OFR2 gives InPt$_9$Ti$_2$ (space group #123) an average DOS within approximately ±0.4 eV of the Fermi level of 0.416 states/eV per atom.
mBEEF gives Y5Ge6 (space group Cmmm) an average DOS within approximately ±0.4 eV of the Fermi level of 0.448 states/eV per atom.
DFT-r2SCAN gives BiPtS (space group #198) an average DOS within approximately ±0.4 eV of the Fermi level of 0.421 states/eV per atom.
v2-sregTM predicts that Zn$_{11}$CoMg (space group #2) has an average DOS within approximately ±0.4 eV of the Fermi level of 0.349 states/eV per atom.
HISS gives CoZr$_2$ (space group #140) an average DOS within approximately ±0.4 eV of the Fermi level of 0.678 states/eV per atom.
DFT-r2SCAN predicts that the point defect Bi$_\text{Si}$ in MnZr$_6$Si$_2$ (space group #189) (Bi doping level: 16.7%) has an average DOS within approximately ±0.4 eV of the Fermi level of 0.988 states/eV per atom.
DFT-r2SCAN predicts that the point defect Mo$_\text{Mn}$ (next to 3 Mn, 12 Ni and 1 Sc) in Ni$_8$Mn$_3$Sc (space group #156) (1 in every 9 substituted) (remark: doubtful) has an average DOS within approximately ±0.4 eV of the Fermi level of 0.833 states/eV per atom, a spin polarization around the Fermi energy of -38.32 %, a net spin magnetization integrated over the cell of 40.77 μB and a largest local spin magnetic moment μ$_{spin}$ of 4.028 μB.
HISS gives In$_2$Y$_6$NO (space group #225) an average DOS within approximately ±0.4 eV of the Fermi level of 0.419 states/eV per atom, a G$_{VRH}$ of 67.07 GPa, an E$_{Hill}$ of 162.0 GPa, a stiffness matrix element C11 of 178.0 GPa, a stiffness matrix element C12 of 49.37 GPa and a stiffness matrix element C44 of 68.97 GPa.
GFN1-xTB (tight binding) predicts that a neutral Mo interstitial in WTiMo2S8 (space group Pmm2) (24-atom cell) (remark: doubtful: the cells may differ in a second way, such as a distortion that only some of them made, so their differences needn't come from the stated change) has an average DOS within approximately ±0.4 eV of the Fermi level of 0.566 states/eV per atom.
DFT-PBEsol gives the point defect V$_\text{Rb}^{0}$ in NiRb$_2$F$_5$ (space group #123) (32-atom host supercell) an average DOS within approximately ±0.4 eV of the Fermi level of 0.162 states/eV per atom.
DFT-PBEsol gives the point defect V$_\text{Sr}^{0}$ in CuAgSrGe$_2$ (space group #119) (25-atom host supercell) an average DOS within approximately ±0.4 eV of the Fermi level of 0.398 states/eV per atom.
r²SCAN+rVV10 gives a neutral Si vacancy (next to 1 Si, 5 Ta and 3 Zr) in Zr2Ta3Si4 (space group P21/c) (36-atom cell) an average DOS within approximately ±0.4 eV of the Fermi level of 0.299 states/eV per atom.
DFT-r2SCAN predicts that AuNi$_3$O (space group #221) has an average DOS within approximately ±0.4 eV of the Fermi level of 1.254 states/eV per atom.
DFT-HSE06 gives the point defect Mg$_\text{Zn}$ in Zn$_2$CuPt$_9$ (space group #123) (1 in every 8 substituted) an average DOS within approximately ±0.4 eV of the Fermi level of 0.604 states/eV per atom.
vdW-DF3-opt2 gives the point defect Sb$_\text{Sn}^{0}$ in Sn$_2$CaSb (space group #123) (32-atom host supercell) an average DOS within approximately ±0.4 eV of the Fermi level of 0.516 states/eV per atom.
DFT-r2SCAN predicts that the point defect Hf$_\text{Ru}^{0}$ in PtRuHfSi$_2$ (space group #119) (45-atom host supercell) has an average DOS within approximately ±0.4 eV of the Fermi level of 0.353 states/eV per atom.
DFT (LDA) gives the point defect V$_\text{Zn}^{0}$ in ZnC (space group #164) (36-atom host supercell) an average DOS within approximately ±0.4 eV of the Fermi level of 0.169 states/eV per atom.
r²SCAN+SOC gives the point defect Nb$_\text{Hf}^{0}$ (site 2 of 2) in NbZrHf$_2$N$_4$ (space group #25) (32-atom host supercell) an average DOS within approximately ±0.4 eV of the Fermi level of 0.314 states/eV per atom.
r²SCAN+rVV10 predicts that PtNi$_6$Ge$_4$ (space group #156) has an average DOS within approximately ±0.4 eV of the Fermi level of 0.553 states/eV per atom.
EV93 predicts that Sb substituting for Ir in IrAl3 (space group P63/mmc) (25% Sb) has an average DOS within approximately ±0.4 eV of the Fermi level of 0.263 states/eV per atom.
rVV10 gives ordered In$_{0.5}$Al$_{0.5}$As$_{0.5}$Sb$_{0.5}$ (space group #59) an average DOS within approximately ±0.4 eV of the Fermi level of 0.399 states/eV per atom.
HSEsol gives the point defect Hf$_\text{Sc}$ in Al$_3$MoSc$_2$ (space group #166) (1 in every 16 substituted) an average DOS within approximately ±0.4 eV of the Fermi level of 0.518 states/eV per atom.
DFT (LDA) gives the point defect Mn$_\text{Ag}$ in AgRhBa$_2$N (space group #123) (1 in every 6 substituted) an average DOS within approximately ±0.4 eV of the Fermi level of 0.530 states/eV per atom, a spin polarization around the Fermi energy of -21.47 %, a net spin magnetization integrated over the cell of 4.227 μB and a largest local spin magnetic moment μ$_{spin}$ of 4.178 μB.
optPBE-vdW gives Pd$_9$Zr$_2$Ge (space group #123) an average DOS within approximately ±0.4 eV of the Fermi level of 0.225 states/eV per atom.
TM gives a neutral Co-on-Hf antisite (next to 12 Co, 1 Fe and 3 Hf) in Hf3FeCo8 (space group R3m) (36-atom cell) an average DOS within approximately ±0.4 eV of the Fermi level of 1.103 states/eV per atom, a spin polarization around the Fermi energy of -48.38 %, a net spin magnetization integrated over the cell of 36.56 μB and a largest local spin magnetic moment μ$_{spin}$ of 2.788 μB.
DFT-PBEsol predicts that NbMo$_2$VSe$_8$ (space group #187) has an average DOS within approximately ±0.4 eV of the Fermi level of 0.350 states/eV per atom, a spin polarization around the Fermi energy of -10.75 % and a largest local spin magnetic moment μ$_{spin}$ of 1.197 μB.
HISS gives the point defect V$_\text{N}^{0}$ in Zr$_3$HfCN$_3$ (space group #221) (32-atom host supercell) an average DOS within approximately ±0.4 eV of the Fermi level of 0.248 states/eV per atom.
DFT-r2SCAN gives the point defect V$_\text{Fe}^{0}$ in Al$_3$Fe$_2$Ca (space group #63) (24-atom host supercell) an average DOS within approximately ±0.4 eV of the Fermi level of 0.550 states/eV per atom, a spin polarization around the Fermi energy of -23.20 %, a net spin magnetization integrated over the cell of 14.46 μB and a largest local spin magnetic moment μ$_{spin}$ of 2.312 μB.
r²SCAN-L gives a neutral Pt vacancy (next to 5 Pt, 4 Sc and 3 Si) in Sc3Pt7Si4 (space group P-1) (28-atom cell) an average DOS within approximately ±0.4 eV of the Fermi level of 0.473 states/eV per atom.
M06-SX predicts that ScPdNiGa (space group F-43m) has an average DOS within approximately ±0.4 eV of the Fermi level of 0.337 states/eV per atom.
MGGAC predicts that PdNb$_2$ (space group #129) has an average DOS within approximately ±0.4 eV of the Fermi level of 0.797 states/eV per atom.
DFT-r2SCAN gives Ga$_4$Cu$_3$IrSr$_2$ (space group #115) an average DOS within approximately ±0.4 eV of the Fermi level of 0.463 states/eV per atom.